Calculated properties

compound, space group, case, method, remark, result
aqueous cleavage of the Ti-N bond of Ti(OOH)(OH)2-NHTi(OH)3 (a cluster model of titanium nitride in peroxide) by H2O2 (keeping its O-O bond), -, "extra explicit waters: 3, etchant: 1 M, path: new group binds to the metal first", ωB97M-V/SMD//B3LYP-D4, "this method missed its lab check; in ωB97M-V/SMD it lies below a neighboring minimum, so is no barrier from that side; includes the metal's uptake of water; the metal may hold too few waters; forms with a further bridge, which can be much lower, were left out", "relative free energy of the second transition structure (H transfer) at 25 °C, with the sum of the isolated reactants set to zero -0.8 kJ mol⁻¹"
polar orthorhombic (Pca21) HfO2 with K on 6.25% of the cation sites and compensating vacancies on 4.69% of the O sites, -, "stress-free, one quasi-random Hf30K2O61 cell", r2SCAN+rVV10, not checked against measurements; the polar phase is strongly distorted, lattice parameter a 5.211 Å; unit-cell edge b 5.034 Å; c-axis lattice constant 5.099 Å
reaction Ru(CH3C(CH)CHC(CH2)CH3)* → Ru* + CH3C(CH)CHC(CH2)CH3* on Ru(10-15) precovered with 13.3 O per nm², -, 1.35 nm² of surface per periodic cell, harmonic transition-state theory on RPBE//rev-vdW-DF2, "the layer rearranges into a higher form than its reference, and a lower one may exist; the search may have missed a lower arrangement of the layer", "log10 kf(200 °C) in s⁻¹ -46.5; log10 kf(300 °C) in s⁻¹ -36.1; log10 kf(400 °C) in s⁻¹ -28.7; log10 of the site-normalized backward rate constant in s⁻¹ at unit coverages, 300 °C -17.6"
"TiSi2(001) (Strukturbericht C54, clean surface)", -, "surface Ti atom (bonded to 8 Si, and to S of the adsorbate; level with the adsorbate-free surface's top heavy atom) beside reacted SO2 (split into 2 × O (on Si and Ti) and S (on Si and Ti)), surface coverage 0.64 nm⁻²", RPBE ΔSCF on r2SCAN+rVV10 geometries, "its lab check passed, but had no case like this; the thin slab distorts; the surface is metastable, as it has a lower form; other products may be lower", ΔBE(Ti 2p3/2) vs. the substrate peak 0.56 eV
NiAl, Pm-3m, "C adatom on the (110) surface, unreconstructed vicinal (5 4 -1) surface, steps along [1-11], terrace width 10.5 Å, one C atom per 9.9 Å of step length", GGA-PBEsol, the same calculation in r2SCAN+rVV10 missed its lab check, "step binding energy (most stable step site vs. most stable terrace site, positive if the step is favored) -0.12 eV; step energy change Δβ per unit length (C moved from terrace to step) 13 meV/Å; dilute-limit Boltzmann estimate of log10(best step site occupancy/best terrace site occupancy) at 25 °C -2.1; dilute-limit Boltzmann estimate of log10(best step site occupancy/best terrace site occupancy) at 200 °C -1.3; dilute-limit Boltzmann estimate of log10(best step site occupancy/best terrace site occupancy) at 400 °C -0.9"
(110) facet of CuCl, -, "reaction Cu* + Cl* + PMe3(g) → Cu vacancy + CuCl(PMe3)(g) at a top Cu atom (originally bonded to 3 Cl), simulation cell with a 1.60 nm² cross-section parallel to the surface", rev-vdW-DF2//r2SCAN+rVV10, "not checked against measurements; the whole slab distorted, so it may not be the real surface", overall reaction energy per atom removed 0.17 eV
non-crystalline ZrO2 layer over a non-crystalline Al2O3 underlayer, -, O atom (bonded to 4 Zr at 2.08 to 2.40 Å; 2.6 Å from the defect's centre; 6.0 Å into the amorphous ZrO2 from the interface) at an O vacancy (charge +2; 5.7 Å into the amorphous ZrO2 from the interface) in a stack, r2SCAN ΔSCF on HSE06 geometries, atoms' shifts narrowly missed their lab check; one small model of the interface; includes a wider rearrangement of the stack, oxygen 1s binding energy minus its average over the interior of the amorphous ZrO2 lacking the defect 0.29 eV
Ag monomer at an A step (square microfacet) on Ni(111), -, -, RPBE, the same calculation in r2SCAN+rVV10 missed its lab check on metal adatoms, "adatom binding energy at the foot of the step, relative to the free atom (negative if bound) -2.378 eV"
excess Mg atom in non-crystalline Na2Si2O5, -, EF = (E_VBM + E_CBM)/2, r²SCAN, not checked against measurements; a learned potential made the glass, q of the most stable charge state 2 e
SiH3OC(CH3)(CHC(CH3)(O))(ads) → SiH2OC(CH3)(CHC(CH3)(O))(ads) + H(ads) on Ir(100), -, -, harmonic transition-state theory on optB88-vdW//rev-vdW-DF2, the same calculation in rev-vdW-DF2 missed its lab check on barriers; it probably has a faster way to split; the saddle is mainly another motion than the bond's breaking, "log10 of the site-normalized backward rate constant in s⁻¹ at unit coverages, 300 °C -4.8; reactive sticking coefficient at 300 °C (log10) 0.0"
Sb substituting for Si at the coincidence interface of tetragonal MoSi2(110) with N-terminated TiN(111), -, "substituting for Si 1.8 Å from the interface plane, one solute atom per 0.71 nm², matched at 4:9 surface cells, rotated by 0.1°, TiN strained by 0.9% and 0.6%", r²SCAN, "not checked against measurements; an idealized interface, with no sites tried inside the TiN", "bulk-to-segregation-site energy difference for the solute, substitutional in bulk MoSi2 as reference (negative = exothermic segregation) -0.86 eV"
"As• defect bonded to one each of Al, Ga and In near the Al2O3/In0.5Ga0.5As(001) (As-terminated) interface", -, "1.1 Å into the In0.5Ga0.5As from interface 1, the upper As-terminated (001) face of In0.5Ga0.5As against Al2O3, total charge 0, reaction: As-H + H′2 → As-H′ + HH′", r2SCAN+rVV10, one path at one site in one model; an end point may not be fully relaxed; the path dips below its end; not checked against measurements, total-energy change from initial to final state 0.00 eV
clean m-HfO2(001), -, "surface Hf atom (bonded to 6 O; 0.9 Å below the adsorbate-free surface's top heavy atom) beside reacted BF3 (split into BF2 (on Hf and O) and F (on Hf)), surface coverage 0.95 nm⁻²", r2SCAN ΔSCF on r2SCAN+rVV10 geometries, "its lab check passed, but had no case like this; the surface is metastable, as it has a lower form; its calibration, in a metal, may not carry over; other products may be lower; less sure for a transition metal in a compound", "Hf 4f7/2 core-level binding energy (CLBE, from the surface's pre-adsorption vacuum level, aligned to one measured peak) 22.26 eV"
monoclinic ZrO2, P21/c, "point defect Te_O, charge -1, spin 1/2, on the O site with 3 Zr at a mean 2.09 Å, about C1 symmetry, nucleus: Zr with 7 O at 2.04 to 2.39 Å and 1 Te at 3.41 Å, 4.12 Å from the atom with the most spin", DD-PBE0 on HSE06 geometries, not checked against measurements, ⁹¹Zr quadrupole coupling constant CQ 31.8 MHz
reactant complex of the gas-phase reaction CoCp(CO)2 + Si(OH)(OSiH3)3 → Co(OH)(CO)2 + Si(OSiH3)3(cyclo[CHCHCHCHCH]), -, singlet; second reactant: a molecular model of a lone silanol; surface modeled: silica, PBE0-D3(BJ)//ωB97X-D3(BJ), not checked against measurements, enthalpy change from the free reactants at 298 K -34.3 kJ mol⁻¹
Pb diffusion in fcc Rh (bulk), -, -, RPBE, the same calculation in r2SCAN missed its lab check, activation energy for migration of the Pb–vacancy pair on Rh sites 1.80 eV
"hydroxylated α-cristobalite SiO2(101) (single silanols, 4.9 OH/nm²)", -, "reaction O-H* + Ge2H6 → O-GeH3* + GeH4 (first ligand exchange; GeH3 = germyl), calculated in a cell of 1.63 square nanometers", RPBE//r2SCAN+rVV10, not checked against measurements, "E_ads before reaction (negative = bound) 0.27 eV; reaction energy from separated reactants to separated products 0.22 eV; ΔE from infinitely separated reactants to infinitely separated products for the best of the sites tested 0.18 eV; reaction energy ΔEr before product desorption, referenced to the separated reactants 0.34 eV; desorption energy E_des of the gaseous product -0.12 eV"
pre-reaction complex of the gas-phase ligand exchange TaHCl4 + AlH3 → TaH2Cl3 + AlH2Cl, -, multiplicity = 1, r2SCAN-D4//ωB97X-D3(BJ), not checked against measurements, enthalpy change from the free reactants at 298 K -124.5 kJ mol⁻¹
amorphous In-Zn oxide (In:Zn = 1:3), -, "In atom (bonded to 4 O; to 5 O without the defect; 2.11 Å from the defect) at an O vacancy with one H 3.0 Å away (charge -1; as H on metal; the missing O was bonded to 1 In and 3 Zn; the metals nearest to the vacant site are Zn at 1.4 Å, Zn at 1.5 Å, In at 2.1 Å, Zn at 2.5 Å and Zn at 3.2 Å)", r²SCAN, "such values missed their lab check, which had only other elements; a learned potential made the glass; it may ionize in a larger cell; metals trap two of the electrons, and in HSE06 such forms are almost never as stable as charge +1", nuclear quadrupole interaction constant C_Q(¹¹⁵In) -169 MHz; EFG tensor asymmetry 0.75
V_As defect in the interface region of HfO2 on GaAs(110), -, "distance into GaAs from interface 1 of 0.9 Å, interface 1 being the upper (110) face of GaAs against HfO2, neighbours 3 Ga + 1 Hf", HSE, one site in one model; a metastable level; this method missed its lab check, "ET,vert(+3→+2) − EV(GaAs) 0.87 eV; reorganization energy in the final charge state, q = +3 → +2 0.58 eV; ET,vert(+2→+3) − EV(GaAs) -0.34 eV; reorganization energy in the final charge state, q = +2 → +3 0.63 eV; 1D configuration coordinate offset ΔQ, charge states +3/+2 6.5 amu^½ Å"
gaseous CH2SiH3, -, name: silylmethyl radical, G0W0@ωB97X-D3(BJ)//ωB97X-D3(BJ), not checked against measurements, "ionisation energy of occupied level 7, counted from the highest, degenerate levels grouped 17.9 eV; ionisation energy of occupied level 8, counted from the highest, degenerate levels grouped 21.6 eV; ionisation energy of occupied level 9, counted from the highest, degenerate levels grouped 22.8 eV"
amorphous In-Ga oxide (In:Ga = 1:1), -, "O atom (bonded to 3 In; 3.32 Å from the defect) at an O vacancy with one H 4.3 Å away (charge -1; as H on metal; the missing O was bonded to 1 In and 2 Ga; the metals nearest to the vacant site are Ga at 1.6 Å, Ga at 1.7 Å, In at 1.8 Å, Ga at 2.7 Å and Ga at 4.2 Å)", r²SCAN, "such values missed their lab check; a learned potential made the glass; metals trap two of the electrons, and in HSE06 such forms are almost never as stable as charge +1", nuclear quadrupole coupling constant C_Q of ¹⁷O 4.64 MHz; EFG tensor asymmetry 0.28
amorphous In-Ga-Zn oxide (In:Ga:Zn = 2:3:1), -, "O atom (of a hydroxyl; neighbours In at 2.19 Å (which has 6 O), In at 2.20 Å (6 O), In at 2.32 Å (5 O); H at 1.005 Å; 1.01 Å from the defect) at interstitial H (charge +1; as a hydroxyl; nearest metals Ga at 2.6 Å, Zn at 2.6 Å, In at 2.7 Å, In at 2.7 Å and In at 2.7 Å), 1 eV broadening, energy scale calibrated to ZnO's measured peak", LAK with a full core hole on r2SCAN geometries, such values missed their lab check; a learned potential made the glass; the structure isn't a minimum in HSE06; includes a lasting rearrangement of the glass, oxygen K-edge XAS onset (0.25 Mb cross-section threshold) 533.28 eV; O K-edge absorption centroid position in the 528–548 eV window 539.48 eV; 1st peak energy in O K-XANES (of 3 peaks) 534.4 eV; position of the 2nd of 3 oxygen K-edge absorption peaks 539.3 eV; oxygen K-edge NEXAFS peak position (3rd peak out of 3) 545.2 eV
"clean Si(001)-2x1, As top layer", -, "neutral Pb atom on Si's site, cell cross-section 2.36 nm² parallel to the surface", r2SCAN+rVV10, -, "⟨d(Pb–host)⟩ for Pb in atomic layer 2 2.68 Å; average Pb–host bond length, third atomic layer, between dimer rows 2.62 Å; mean nearest-neighbour Pb–host distance in the fourth atomic layer, between dimer rows 2.61 Å; average length of the Pb–host bonds in the fourth atomic layer, directly beneath a dimer row 2.54 Å; average Pb–host bond length for Pb in the sixth atomic layer 2.57 Å; mean host–Pb bond length for substitutional Pb in the ninth atomic layer 2.57 Å"